Simulation summary

When Cl replacing Se (site 3 of 5) in ordered PbSn₂S₀.₅Se₂.₅ (P1, triclinic) (1 in 10) is calculated with DFT (r2SCAN), the calculated maximum gap around the Fermi energy is 0.431 eV and the calculated highest occupied to lowest unoccupied eigenvalue gap is 0.000 eV. We ran DSH on Sn substituting for Pb (site 1 of 3) in SrPb3Ti4O12 (Amm2) (1 in 6) and found that its calculated maximum gap around the Fermi energy is 3.294 eV and its calculated highest occupied to lowest unoccupied eigenvalue gap is 3.294 eV. We ran DFT (PBEsol) on Na replacing Ba in Ba₃NiO₄ (R-3c, rhombohedral) (1 in 12) and found that its calculated maximum gap around the Fermi energy is 0.596 eV and its calculated highest occupied to lowest unoccupied eigenvalue gap is 0.000 eV. We ran DFT (r2SCAN) on a neutral Te vacancy defect (next to 3 Sn) in a sheet of SnZnTe₂ (36-atom cell) and found that its calculated maximum gap around the Fermi energy is 0.498 eV and its calculated highest occupied to lowest unoccupied eigenvalue gap is 0.498 eV. We ran SOGGA11-X on Zr replacing Y in KYSiS₄ (P2₁, monoclinic) (1 in 4) (remark: doubtful) and found that its calculated maximum gap around the Fermi energy is 3.353 eV. We ran SOGGA11 on Sb replacing Mo (site 1 of 3) in ordered W₀.₂₅Mo₀.₇₅S₀.₂₅Se₁.₇₅ (Pm, monoclinic) (1 in 12) (remark: doubtful: the moment doesn't fit the electron count, so bands are partly filled on this k-mesh) and found that its calculated maximum gap around the Fermi energy is 0.348 eV and its calculated highest occupied to lowest unoccupied eigenvalue gap is 0.000 eV. We ran PBEsol+D3(BJ) on CsCaSbCl6 (P312) and found that its calculated maximum gap around the Fermi energy is 3.525 eV and its calculated highest occupied to lowest unoccupied eigenvalue gap is 3.525 eV. We ran evGW@r2SCAN on Cd₅ZnSe₅Te (P1, triclinic) and found that its calculated maximum gap around the Fermi energy is 1.446 eV and its calculated highest occupied to lowest unoccupied eigenvalue gap is 1.446 eV.